C6H3Li2N3O7 (P21) was studied in r2SCAN+rVV10, where its electron density of states mass equals 5.5 m_e, its effective density of conduction states at 300 K equals 3.3e+20 per cm³, its distance to the next conduction band equals 0.00 eV, its hole mass equals 8.8 m_e, its hole density of states mass equals 9.6 m_e and its effective density of valence states at 300 K equals 7.5e+20 per cm³.

Within r²SCAN, Hf8C5 (R-3m) is found to have a reflectance (450 nm) of 37 %, a reflectance (550 nm) of 44 %, a reflectance (633 nm) of 42 % and a reflectance (650 nm) of 42 %.

FeBrCl2 (Imma) was studied in r2SCAN+U+rVV10, where its Curie Weiss temperature equals -104 K.

triclinic C₁₂H₁₂CoN₁₀O₁₀S₂ (P1̄) was studied in r2SCAN+rVV10, where its nearest neighbours (C–H) equals 1.08 Å, its nearest neighbours (O–N) equals 1.24 Å, its nearest neighbours (C–N) equals 1.31 Å, its nearest neighbours (O–S) equals 1.42 Å and its nearest neighbours (Co–O) equals 2.10 Å.

hexagonal As₂AuK₅ (P6₃/mmc) was studied in r2SCAN+rVV10, where its mean Bader basin volume (K) equals 25.1 Å³, its mean Bader basin volume (Au) equals 37.5 Å³ and its mean Bader basin volume (As) equals 51.6 Å³.

Within r²SCAN, triclinic AgBaF₆Hg (P1) is found to have an electron density of states mass of 14 m_e, an effective density of conduction states at 300 K of 1.3e+21 per cm³, a distance to the next conduction band of its spin of 1.55 eV, a distance to the conduction bottom of the other spin of 1.57 eV, a hole mass of 34 m_e and a hole density of states mass of 20 m_e.

Within r²SCAN, orthorhombic Pd₂Sc₃Zn₉ (Immm) is found to have a plasma frequency of 3.76 eV, a rms Fermi velocity of 4.06 ×10⁵ m/s, a resistivity times mean free path of 15.4 ×10⁻¹⁶ Ω m², a lowest plasma frequency of 3.12 eV, a highest plasma frequency of 4.52 eV and a resistivity times mean free path along best axis of 11.5 ×10⁻¹⁶ Ω m².

ferroelectric LiO₃Ta (R3c) was studied in r²SCAN, where its electron mass (in the ab plane) equals 2.0 m_e and its electron mass (along c) equals 0.87 m_e.